Simulation summary

Within mBJ, ordered HfSn₀.₅Si₀.₅O₄ in No. 119 (remark: doubtful) is found to have a directional harmonic mean hole mass ⟨1/mh*⟩⁻¹ of 4.707 m0.
Hf2ZrGeO8 in Cm (on the lattice of Hf2TiGeO8) was studied in PBEsol+U (remark: doubtful), where its directional harmonic mean hole mass ⟨1/mh*⟩⁻¹ equals 4.535 m0.
Within PBEsol, LuNaSSe in No. 109 is found to have a directional harmonic mean hole mass ⟨1/mh*⟩⁻¹ of 0.508 m0.
Within LDA, HfSnSi₂O₈ in No. 119 is found to have a directional harmonic mean hole mass ⟨1/mh*⟩⁻¹ of 2.229 m0.